First-principles data

Calculations on Ba2 Ga3 Ni2 (space group C2/m, no. 12) with r2SCAN yield a formation energy of -0.37 eV per atom.
With r2SCAN, we obtain for Eu1 Ge2 Mo2 N1 (space group P4/mmm, no. 123) a wavelength (dip in reflectance) of 420 nm and a reflectance (dip in reflectance) of 47 %.
Calculations on C32H36Cl2N4O4Ru (space group P-1, no. 2) with r2SCAN+rVV10 yield an electrons per atom (filled shells, C 2p) of 2.7, a band centre from the valence band top (filled shells, C 2p) of -5.89 eV, an electrons per atom (filled shells, O 2p) of 4.6, a band centre from the valence band top (filled shells, O 2p) of -5.15 eV, an electrons per atom (filled shells, Cl 3p) of 5.5 and a band centre from the valence band top (filled shells, Cl 3p) of -2.96 eV.
With r2SCAN, we obtain for F7 K2 N1 (space group P-1, no. 2) an effective density of valence states at 300 K of 1.8e+21 per cm³, a distance to the next valence band of its spin of 0.00 eV and a distance to the valence top of the other spin of 0.21 eV.
With r2SCAN shifted to the HSE06 gap, we obtain for La2 N5 V2 (space group P1, no. 1) a refractive index at 589 nm (at 13° from c) of 3.10, a refractive index at 589 nm (at 36° from a) of 3.08 and a refractive index at 589 nm (at 50° from b) of 3.29.
Calculations on In12 Pt7 Sr2 (space group P-6, no. 174) with r2SCAN yield a plasma frequency of 3.82 eV, a rms Fermi velocity of 6.28 ×10⁵ m/s, a resistivity times mean free path of 22.2 ×10⁻¹⁶ Ω m², a lowest plasma frequency of 2.81 eV, a highest plasma frequency of 5.29 eV and a resistivity times mean free path along best axis of 12.2 ×10⁻¹⁶ Ω m².
With r2SCAN, we obtain for Ga4 Gd1 Pt2 Y1 (space group Amm2, no. 38) a mean Bader charge (Gd) of 1.57 e, a mean Bader charge (Y) of 1.72 e, a mean Bader charge (Pt) of -1.63 e and a mean Bader charge (Ga) of -0.01 e.
Calculations on Ir2 Sb2 Sr1 (space group P21/m, no. 11) with r2SCAN yield an absorption of a small sphere in water (400 to 700 nm) of 25 μm²/μm³ and an absorption of a small sphere in water (700 to 1350 nm) of 5.9 μm²/μm³.
Calculations on AgPS2 (space group C2/c) with r2SCAN yield a bulk over shear modulus of 2.12, a longitudinal sound speed of 3.15 km/s, a transverse sound speed of 1.70 km/s, a mean sound speed of 1.89 km/s, a Debye temperature of 200 K and a minimum lattice thermal conductivity of 0.46 W/(m K).
Calculations on Fe2 O5 Rb4 (space group C2/c, no. 15) with r2SCAN+U yield a distance to the next valence band of its spin of 0.00 eV.
With r2SCAN, we obtain for Cs1 F6 Hg1 Sc1 (space group P312, no. 149) a volume of 21.0 Å³ per atom.
With r2SCAN, we obtain for Cu3 Pt4 Sn1 (space group I4/mmm, no. 139) a bulk modulus of 207 GPa.
Calculations on TiNiSi-type LaPtSn (space group Pnma) with r2SCAN yield a colour CIELAB (L*) of 72, a colour CIELAB (a*) of -5, a colour CIELAB (b*) of -1 and a colour CIELAB (C*) of 5.
With r2SCAN, we obtain for Hf2 Ti1 Zn1 (space group P4/mmm, no. 123) a calculated band gap of 0.00 eV.
With HSE06, we obtain for C19H16ClNO3 (space group P21) a calculated band gap of 3.15 eV.
With r2SCAN, we obtain for LaMgIn (space group P-62m) a reflectance (450 nm) of 59 %, a reflectance (550 nm) of 63 %, a reflectance (633 nm) of 63 % and a reflectance (650 nm) of 63 %.
Calculations on La2ZrS5 (space group Pnma) with r2SCAN yield a hole mass (along c) of 0.45 m_e, a hole mass (along b) of 0.58 m_e and a hole mass (along a) of 1.2 m_e.
Calculations on C15H10O6Zn (space group P2/c, no. 13) with r2SCAN+rVV10 yield a density of 1.90 g/cm³.
Calculations on Ga2Te3 (space group Cc) with r2SCAN yield a r2SCAN gap without the coupling of 0.96 eV. Experiment gives Ga2Te3 (F-43m) a band gap of 1.1 eV (298 K).
With r2SCAN, we obtain for RhPtAgIn (space group F-43m) an interband ε2 (0.5 eV) of 16, an interband ε2 (0.75 eV) of 27, an interband ε2 (1 eV) of 37, an interband ε2 (1.25 eV) of 26, an interband ε2 (1.5 eV) of 21 and an interband ε2 (2 eV) of 17.
Calculations on Ruddlesden-Popper Sr2TiO4 (space group I4/mmm) with r2SCAN yield a shear modulus of 82.5 GPa, a Young's modulus of 207 GPa, a Poisson ratio of 0.25, a density of 5.01 g/cm³, a hydrostatic bulk modulus of 139 GPa and a universal anisotropy index of 0.06. In experiments on it, the density is 4.7 g/cm³.
With r2SCAN+rVV10, we obtain for Na2 Pu1 Te4 Th1 (space group P2/m, no. 10) a formation energy of -1.36 eV per atom.
With r2SCAN, we obtain for F9 Sr4 (space group I4/mmm, no. 139) an electron mass (in the ab plane) of 21 m_e and an electron mass (along c) of 3.7 m_e.
Calculations on Co5 Ta3 (space group Cmcm, no. 63) with r2SCAN yield a formation energy of -0.11 eV per atom.
Calculations on Ru3 Ti4 V1 (space group Pmmm, no. 47) with r2SCAN yield a plasma frequency of 3.40 eV, a rms Fermi velocity of 3.80 ×10⁵ m/s, a resistivity times mean free path of 19.5 ×10⁻¹⁶ Ω m², a lowest plasma frequency of 3.22 eV, a highest plasma frequency of 3.62 eV and a resistivity times mean free path along best axis of 16.5 ×10⁻¹⁶ Ω m².
With r2SCAN+rVV10, we obtain for Au2 Ca1 Eu1 Sb2 (space group P3m1, no. 156) a nearest neighbours (Au–Sb) of 2.71 Å, a nearest neighbours (Ca–Au) of 3.17 Å and a nearest neighbours (Eu–Au) of 3.29 Å.
Calculations on Ga1 Mn1 Ta1 (space group Imma, no. 74) with r2SCAN yield an electrons per atom (filled shells, Ta 5d) of 4.1, a band centre from the Fermi level (filled shells, Ta 5d) of -2.07 eV, an electrons per atom (filled shells, Mn 3d) of 5.6, a band centre from the Fermi level (filled shells, Mn 3d) of -3.05 eV, an electrons per atom (filled shells, Ga 4s) of 1.1 and a band centre from the Fermi level (filled shells, Ga 4s) of -7.83 eV.
With r2SCAN+rVV10, we obtain for LaY4As5 (space group C2/m) an interband ε2 (3 eV) of 9.4 and an interband ε2 (5 eV) of 9.2.
Calculations on La4Ni3C5 (space group C2/m) with r2SCAN yield an elastic constant (C44) of 26.1 GPa, an elastic constant (C55) of 62.4 GPa, an elastic constant (C66) of 21.8 GPa, an elastic constant (C15) of -16.3 GPa, an elastic constant (C25) of 20.1 GPa and an elastic constant (C35) of -3.1 GPa.
With r2SCAN+U, we obtain for Fe2 O13 V4 (space group P21/c, no. 14) a mean Bader basin volume (Fe) of 7.5 Å³, a mean Bader basin volume (V) of 7.7 Å³ and a mean Bader basin volume (O) of 16.6 Å³.
Calculations on K2TlUS4 (space group P2/m) with r2SCAN+rVV10 yield a net magnetic moment of 0.00 μB per atom.
Calculations on SrMg2Al9 (space group R-3m) with r2SCAN yield a states at the Fermi level per eV per atom of its element (Sr 4d) of 0.55 and a states at the Fermi level per eV per atom of its element (Al 3p) of 0.33.